DFT results

| formula | space group | system | theory | remark | result |
|---|---|---|---|---|---|
| monoclinic ZrO2 | P21/c | Al on Zr's site next to interstitial H, charge -1, spin 1/2, about C1 symmetry, nucleus: O with 4 Zr at 2.16 to 2.28 Å, 2.18 Å from the atom with the most spin | PBEsol on HSE06 geometries | this charge is never the stable one | isotropic ¹⁷O HFCC 1.78 MHz; uniaxial hyperfine constant b of the oxygen-17 nucleus (A∥ = a + 2b) -5.11 MHz; site spin magnetisation (Voronoi-cell integration) 0.061 electrons |
| CO2* ⟶ CO* + O* on a 17.0 nm⁻² O-precovered, Si-terminated Mo3Si(110) surface | - | slab cell with a surface area of 1.35 nm² | RPBE//rev-vdW-DF2 | the surface itself rearranges; the layer rearranges into a lower form than its reference; an adsorbed state may be short-lived; the layer has a lower arrangement that the search missed; counts from the reactant's rearranged layer; the top may be too high, as its layer is in a higher form than the reactant's; the search may have missed a lower arrangement of the layer; may include a further rebuilding of the surface | forward activation barrier from the adsorbed reactant 2.25 eV |
| Rh(acac)(CO)* → Rh(acac)* + CO* on the Rh(100) surface | - | acac: acetylacetonate | r2SCAN+rVV10//rev-vdW-DF2 | this method puts whole depositions too far uphill | surface reaction energy ΔE, each adsorbate in its own cell 0.16 eV |
| reaction Ru(C2H5)Cp(CO)2* → RuCp(CO)2* + C2H5* on Ru(10-15) precovered with 4.1 C2H5 per nm² | - | slab cell with a surface area of 1.69 nm² | RPBE//rev-vdW-DF2 | it binds differently on the clean surface | ΔETS relative to the clean surface (gas-phase reference for both) 1.62 eV |
| zircon-type hafnium(IV) silicate | - | B–Al defect pair (B_Si–Al_Si), charge -1, spin 1/2, about Cs symmetry, nucleus: Si with 4 O at 1.63 to 1.64 Å, 4.15 Å from the atom with the most spin | PBEsol on HSE06 geometries | - | site spin magnetisation (Voronoi-cell integration) 0.000 electrons |
| the gas-phase oxidative addition Rh(hfac)(CO)2 + CH3OH → RhH(CH3O)(hfac)(CO)2 | - | hfac: hexafluoroacetylacetonate | PBE0-D3(BJ)//ωB97X-D3(BJ) | the same calculation in ωB97M-V missed its lab check on transition metals' reaction enthalpies; a species has a lower, rearranged form | ΔH of reaction at 298 K 106.5 kJ/mol |
| amorphous In-Ga-Zn-O (In:Ga:Zn = 1:3:6) | - | Zn atom (bonded to 4 O; 3.07 Å from the defect) at an O vacancy holding one H (charge -1; as H on metal; the missing O was bonded to 4 Zn; nearest metals Zn at 1.6 Å, Zn at 1.8 Å, Zn at 1.8 Å, Zn at 2.3 Å and Zn at 3.1 Å) | r2SCAN | not checked against measurements; a learned potential made the glass; metals trap two of the electrons, and in HSE06 such forms are almost never as stable as charge +1; without the cell's charged background, about 0.2 eV higher per unit of positive charge; with the core hole its sign may differ | Zn 1s binding energy shift in the initial-state approximation, relative to the Zn mean in the pristine film 0.08 eV; initial-state Zn 1s core-level binding energy shift relative to the same atom in the defect-free structure -0.22 eV |
| amorphous In-Ga-Zn oxide (In:Ga:Zn = 2:3:1) | - | H atom (neighbours Ga at 1.62 Å (which has 3 O), In at 1.98 Å (5 O); nearest O at 2.77 and 2.77 Å) at an O vacancy holding one H (charge +1; as H on metal; the missing O was bonded to 1 In and 2 Ga; nearest metals Ga at 1.8 Å, In at 1.9 Å, Ga at 2.8 Å, Ga at 3.3 Å and Ga at 3.4 Å) | LAK on r2SCAN geometries | such values missed their lab check, which had only other elements; a learned potential made the glass | ²H C_Q 0.081 MHz; η (EFG) 0.21 |
| wurtzite AlN | P63mc | C on N's site next to Ti on Al's site, charge +1, spin 1/2, about C3v symmetry, nucleus: C with 1 Ti at 1.97 Å and 3 Al at 1.98 Å, part of the defect and with the most spin | r2SCAN on HSE06 geometries | - | site spin magnetisation (Voronoi-cell integration) 0.589 electrons |
| amorphous In-Ga-Zn-O (In:Ga:Zn = 2:1:1) | - | In atom (bonded to 6 O at 2.14 to 2.28 Å), no defects, quench #8 | LAK on r2SCAN geometries | such values missed their lab check, which had only other elements; a learned potential made the glass | indium-115 quadrupolar coupling C_Q -139 MHz |
| amorphous ZrSiO4 | - | one Ne atom | r2SCAN on r2SCAN+rVV10 geometries | not checked against measurements; a learned potential made the glass | median percolation barrier for permeation through 5 glass cells, each measured from the free gas 1.31 eV; median diffusion activation energy ED (5 cells, maximum along the most favourable pathway through the glass, measured from the most stable site) 1.27 eV |
| cubic SrTiO3 (Pm-3m) with La on 3.7% of the Sr sites (6.2×10²⁰ cm⁻³) | - | periodic array of neutral dopants, at the undoped r2SCAN lattice, no spin-orbit coupling | LAK on r2SCAN geometries | not checked against measurements; forms that distort the whole host were lower | EF − E_CBM of the pure host at equal electron concentration with a homogeneous compensating background charge 0.109 eV |